Simulation summary

We ran ωB97M-V//ωB97X-D3(BJ) on the H-loss channel forming Mn(CO)₅⁻ in DEA to gaseous MnH(CO)₅ (remark: not checked against measurements; far from the other functionals; the double hybrid and the other functionals disagree) and found that its thermodynamic threshold energy at 0 K is 0.65 eV.